{"compound": "gaseous Zn2(C7H16NO)2(Et)2 in the saturated vapor over solid Zn2(C7H16NO)2(Et)2 (C7H16NO has SMILES CN(C)CCC(C)(C)[O-])", "system": "2 formula units per primitive cell of the P21/c molecular crystal", "method": "r2SCAN-D4//rev-vdW-DF2", "remark": "the same calculation in rev-vdW-DF2 missed its lab check on differences between like compounds; melting and decomposition are ignored; this method overstates metal-organics' vapor pressures, on average over tenfold", "mol. frac. at temp. where VP is 1 Torr": 1}
{"compound": "CHCHCO* + O* -> CCHCO* + OH* on Co (0001)", "method": "rev-vdW-DF2", "d(C–H) at the transition state for the bond being cleaved [Å]": 1.46, "r(H···O) of the newly forming bond in the transition structure [Å]": 1.25, "magnitude of the imaginary vibrational wavenumber at the saddle point, slab kept rigid [1/cm]": 1591, "transition-state net Bader charge of the adsorbate [e]": -1.74, "ZPVE correction to the forward barrier height [eV]": -0.13}
{"compound": "surface decomposition of CH3CH2CH3* to CH3CHCH3* + H* on the Al termination of Al3Ti(110)", "method": "RPBE//rev-vdW-DF2", "transition-state energy referenced to the vapor-phase reactant [eV]": 1.95}
{"compound": "a-HfO2 (6.7 OH/nm²)", "system": "bis(cyclopentadienyl)dimethylhafnium adsorbed on a full inhibitor layer of acetic acid (bound by AcOH + OH* → C2H3O2* + H2O; 6.7 per nm²), less one molecule per cell,, supercell area of 1.19 nm²", "method": "r2SCAN+rVV10", "remark": "one patch of a glass that a learned potential made", "shortest H–O distance between the molecule and an inhibitor (H in the molecule, O in the inhibitor) [Å]": 2.20, "z-position of the precursor Hf relative to the top heavy atom of the undisturbed layer [Å]": 2.3, "net Bader charge of the adsorbed molecule [e]": 0.00}